1. formation of SiH3(NH2) and SiF(NH2)3 from NH3 and SiF(NH2)2(NHSiH3) in aqueous solution, undissociated solutes at 1 mol L⁻¹ in pure water, no explicit solvent molecules: ωB97M-V/C-PCM//B3LYP-D4 (remark: checked against only a few measurements) Gibbs free energy of reaction at 25 °C 8.5 kJ mol⁻¹
2. conversion of Y(OH)2(OHf(OH)3)(H2O) into HfF(OH)3 and Y(OH)3(H2O) by reaction with HF in water, undissociated solutes at 1 mol L⁻¹ in pure water, no explicit solvent molecules: r2SCAN-D4/SMD//B3LYP-D4 (remark: checked against only a few measurements; the continuum hydrates HF too weakly) Gibbs free energy of reaction at 25 °C -41.5 kJ mol⁻¹
3. aqueous reaction HF + H15FSi10 (SMILES F[SiH]1[SiH]2[SiH2][SiH]3[SiH2][SiH]([SiH2]2)[SiH2][SiH]1[SiH2]3) → H16F2Si10 (SMILES F[SiH](F)[SiH]1[SiH2][SiH]2[SiH2][SiH2][SiH2][SiH]([SiH2]2)[SiH2]1), undissociated solutes at 1 mol L⁻¹ in pure water, no explicit solvent molecules: DLPNO-CCSD(T)/CBS//B3LYP-D4 plus ωB97M-V/SMD solvation (remark: checked against only a few measurements; the continuum hydrates HF too weakly) Gibbs free energy of reaction at 25 °C -82.5 kJ mol⁻¹
4. the aqueous reaction HF + SiF(OSiH3)3 → SiF2(OSiH3)2 + SiH3(OH), undissociated molecules at 1 mol/L in pure water, no explicit solvent: PBE0-D3(BJ)/SMD//B3LYP-D4 (remark: checked against only a few measurements; the continuum hydrates HF too weakly) Gibbs free energy of reaction at 25 °C -21.8 kJ mol⁻¹
5. formation of SiH3(NH2) and SiF(OH)(NHSiH3)2 from SiF(NHSiH3)3 and H2O in aqueous solution, undissociated solutes at 1 mol L⁻¹ in pure water, no explicit solvent molecules: ωB97M-V/SMD//B3LYP-D4 (remark: checked against only a few measurements) Gibbs free energy of reaction at 25 °C -34.7 kJ mol⁻¹, ΔrE (electronic) -17.3 kJ mol⁻¹
6. formation of Ta(O)(OH)3 and Ta(O)(OH)2(OOH) from H2O2 and Ta(O)(OH)2(OTa(O)(OH)2) in an aqueous medium, undissociated solutes at 1 mol L⁻¹ in pure water, no explicit solvent molecules: LC-ωPBE-D3(BJ)/SMD//B3LYP-D4 (remark: checked against only a few measurements) Gibbs free energy of reaction at 25 °C 27.6 kJ mol⁻¹
7. aqueous reaction C2H10O3Si3 (SMILES C[Si]1(C)O[SiH2]O[SiH2]O1) + H2O → Si(OH)(CH3)2(OSiH2OSiH2OH), undissociated solutes at 1 mol L⁻¹ in pure water, no explicit solvent molecules: ωB97M-V/SMD//B3LYP-D4 (remark: checked against only a few measurements) Gibbs free energy of reaction at 25 °C 13.0 kJ mol⁻¹, ΔrE (electronic) -16.3 kJ mol⁻¹
8. formation of Ti(OH)3(NH2) and TiBr(OH)3 from HBr and Ti(OH)3(NHTi(OH)3) in an aqueous medium, undissociated solutes at 1 mol L⁻¹ in pure water, no explicit solvent molecules: DLPNO-CCSD(T)/CBS//B3LYP-D4 plus ωB97M-V/SMD solvation (remark: checked against only a few measurements) Gibbs free energy of reaction at 25 °C -113.5 kJ mol⁻¹
9. aqueous process yielding Si(CH3)3(OS(O)2(OH)) + SiH3(OH) from Si(CH3)3(OSiH3) + H2SO4, undissociated solutes at 1 mol L⁻¹ in pure water, no explicit solvent molecules: ωB97M-V/C-PCM//B3LYP-D4 (remark: checked against only a few measurements) Gibbs free energy of reaction at 25 °C -0.6 kJ mol⁻¹
10. the aqueous reaction HF + SiH(OH)3 → SiF(OH)3 + H2, undissociated molecules at 1 mol/L in pure water, no explicit solvent: PBE0-D3(BJ)/SMD//B3LYP-D4 (remark: checked against only a few measurements; the continuum hydrates HF too weakly) Gibbs free energy of reaction at 25 °C -114.7 kJ mol⁻¹
11. formation of HBr and Si(NH2)(SiH3)3 from NH3 and SiBr(SiH3)3 in aqueous solution, undissociated solutes at 1 mol L⁻¹ in pure water, no explicit solvent molecules: LC-ωPBE-D3(BJ)/SMD//B3LYP-D4 (remark: checked against only a few measurements) Gibbs free energy of reaction at 25 °C 60.4 kJ mol⁻¹
12. conversion of Y(OH)2(OYCl2(H2O))(H2O) into YCl2(OH)(H2O) and Y(OH)3(H2O) by reaction with H2O in water, undissociated solutes at 1 mol L⁻¹ in pure water, no explicit solvent molecules: r2SCAN-D4/SMD//B3LYP-D4 (remark: checked against only a few measurements) Gibbs free energy of reaction at 25 °C 42.7 kJ mol⁻¹
13. formation of GeHF(GeH3)(SiH3) and SiH4 from HF and GeH(GeH3)(SiH3)2 in aqueous solution, undissociated solutes at 1 mol L⁻¹ in pure water, no explicit solvent molecules: LC-ωPBE-D3(BJ)/SMD//B3LYP-D4 (remark: checked against only a few measurements; the continuum hydrates HF too weakly) Gibbs free energy of reaction at 25 °C -17.7 kJ mol⁻¹
14. formation of SiF(OH)3 and SnH4 from HF and Si(OH)3(SnH3) in aqueous solution, undissociated solutes at 1 mol L⁻¹ in pure water, no explicit solvent molecules: PBE0-D3(BJ)/SMD//B3LYP-D4 (remark: checked against only a few measurements; the continuum hydrates HF too weakly) Gibbs free energy of reaction at 25 °C -124.8 kJ mol⁻¹
15. formation of CH3COOH and Si(OH)3(OGeH3) from CH3C(O)OOH and Si(OH)3(GeH3) in aqueous solution, undissociated solutes at 1 mol L⁻¹ in pure water, no explicit solvent molecules: ωB97M-V/C-PCM//B3LYP-D4 (remark: checked against only a few measurements) Gibbs free energy of reaction at 25 °C -468.5 kJ mol⁻¹
16. formation of NH3 and SiF2(NH2)2 from HF and SiF(NH2)3 in aqueous solution, undissociated solutes at 1 mol L⁻¹ in pure water, no explicit solvent molecules: r2SCAN-D4/SMD//B3LYP-D4 (remark: checked against only a few measurements; the continuum hydrates HF too weakly) Gibbs free energy of reaction at 25 °C -90.4 kJ mol⁻¹
17. the aqueous reaction NH3 + Si(OH)3(SiH3) → Si(OH)3(NH2) + SiH4, undissociated molecules at 1 mol/L in pure water, no explicit solvent: ωB97M-V/SMD//B3LYP-D4 (remark: checked against only a few measurements) Gibbs free energy of reaction at 25 °C -85.2 kJ mol⁻¹, ΔrE (electronic) -79.1 kJ mol⁻¹
18. formation of S(O)2(OH)(OB(OH)2) and Si(OH)4 from H2SO4 and Si(OH)3(OB(OH)2) in water, undissociated solutes at 1 mol L⁻¹ in pure water, no explicit solvent molecules: ωB97M-V/C-PCM//B3LYP-D4 (remark: checked against only a few measurements) Gibbs free energy of reaction at 25 °C 16.7 kJ mol⁻¹
19. formation of HCl and SiH2(SiH3)(OSiH3) from HOCl and SiH2(SiH3)2 in aqueous solution, undissociated solutes at 1 mol L⁻¹ in pure water, no explicit solvent molecules: LC-ωPBE-D3(BJ)/SMD//B3LYP-D4 (remark: checked against only a few measurements) Gibbs free energy of reaction at 25 °C -398.3 kJ mol⁻¹
20. formation of SiH2F(OH) and Si2H6 from HF and SiH2(OH)(SiH2SiH3) in aqueous solution, undissociated solutes at 1 mol L⁻¹ in pure water, no explicit solvent molecules: r2SCAN-D4/SMD//B3LYP-D4 (remark: checked against only a few measurements; the continuum hydrates HF too weakly) Gibbs free energy of reaction at 25 °C -142.7 kJ mol⁻¹
21. formation of GeHF2(GeH3) and H2 from HF and GeH2F(GeH3) in aqueous solution, undissociated solutes at 1 mol L⁻¹ in pure water, no explicit solvent molecules: DLPNO-CCSD(T)/CBS//B3LYP-D4 plus ωB97M-V/SMD solvation (remark: checked against only a few measurements; the continuum hydrates HF too weakly) Gibbs free energy of reaction at 25 °C -37.2 kJ mol⁻¹
22. formation of SiH3(NH2) and SiCl(OH)(NH2)2 from HCl and Si(OH)(NH2)2(NHSiH3) in aqueous solution, undissociated solutes at 1 mol L⁻¹ in pure water, no explicit solvent molecules: ωB97M-V/C-PCM//B3LYP-D4 (remark: checked against only a few measurements) Gibbs free energy of reaction at 25 °C -37.7 kJ mol⁻¹
23. formation of HCl and SiF(OH)(OSiH3)2 from HF and SiCl(OH)(OSiH3)2 in aqueous solution, undissociated solutes at 1 mol L⁻¹ in pure water, no explicit solvent molecules: PBE0-D3(BJ)/SMD//B3LYP-D4 (remark: checked against only a few measurements; the continuum hydrates HF too weakly) Gibbs free energy of reaction at 25 °C -37.7 kJ mol⁻¹
24. formation of SiH2(OH)2 and AsH3 from H2O and SiH2(OH)(AsH2) in aqueous solution, undissociated solutes at 1 mol L⁻¹ in pure water, no explicit solvent molecules: r2SCAN-D4/SMD//B3LYP-D4 (remark: checked against only a few measurements) Gibbs free energy of reaction at 25 °C -78.7 kJ mol⁻¹
25. formation of Nb(O)(OH)2(NH2) and Nb(O)Cl(OH)2 from HCl and Nb(O)(OH)2(NHNb(O)(OH)2) in an aqueous medium, undissociated solutes at 1 mol L⁻¹ in pure water, no explicit solvent molecules: ωB97M-V/SMD//B3LYP-D4 (remark: checked against only a few measurements) Gibbs free energy of reaction at 25 °C -83.3 kJ mol⁻¹, ΔrE (electronic) -88.9 kJ mol⁻¹
26. conversion of Zn(OH)(OGa(OH)2(H2O))(H2O)2 into Ga(OH)3(H2O) and ZnCl(OH)(H2O)2 by reaction with HCl in water, undissociated solutes at 1 mol L⁻¹ in pure water, no explicit solvent molecules: PBE0-D3(BJ)/SMD//B3LYP-D4 (remark: checked against only a few measurements) Gibbs free energy of reaction at 25 °C -38.6 kJ mol⁻¹
27. formation of H2O and GeF(OH)2(OSiH3) from H2O2 and GeF(OH)2(SiH3) in aqueous solution, undissociated solutes at 1 mol L⁻¹ in pure water, no explicit solvent molecules: r2SCAN-D4/SMD//B3LYP-D4 (remark: checked against only a few measurements) Gibbs free energy of reaction at 25 °C -423.6 kJ mol⁻¹
28. formation of HCl and SiCl(OH)3 from H2O and SiCl2(OH)2 in aqueous solution, undissociated solutes at 1 mol L⁻¹ in pure water, no explicit solvent molecules: DLPNO-CCSD(T)/CBS//B3LYP-D4 plus ωB97M-V/SMD solvation (remark: checked against only a few measurements) Gibbs free energy of reaction at 25 °C -17.0 kJ mol⁻¹
29. formation of Hf(OH)4 and Zr(OH)4 from H2O and Zr(OH)3(OHf(OH)3) in an aqueous medium, undissociated solutes at 1 mol L⁻¹ in pure water, no explicit solvent molecules: PBE0-D3(BJ)/SMD//B3LYP-D4 (remark: checked against only a few measurements) Gibbs free energy of reaction at 25 °C 5.5 kJ mol⁻¹
30. formation of H2O and GeF(OH)3 from HF and Ge(OH)4 in aqueous solution, undissociated solutes at 1 mol L⁻¹ in pure water, no explicit solvent molecules: ωB97M-V/C-PCM//B3LYP-D4 (remark: checked against only a few measurements) Gibbs free energy of reaction at 25 °C -19.1 kJ mol⁻¹
31. formation of NH3 and GaCl3(H2O) from HCl and GaCl2(NH2)(H2O) in aqueous solution, undissociated solutes at 1 mol L⁻¹ in pure water, no explicit solvent molecules: PBE0-D3(BJ)/SMD//B3LYP-D4 (remark: checked against only a few measurements) Gibbs free energy of reaction at 25 °C -8.3 kJ mol⁻¹
32. the aqueous reaction CH3C(O)OOH + SiH2F(GeH3) → CH3COOH + SiHF(OH)(GeH3), undissociated molecules at 1 mol/L in pure water, no explicit solvent: ωB97M-V/C-PCM//B3LYP-D4 (remark: checked against only a few measurements) Gibbs free energy of reaction at 25 °C -438.7 kJ mol⁻¹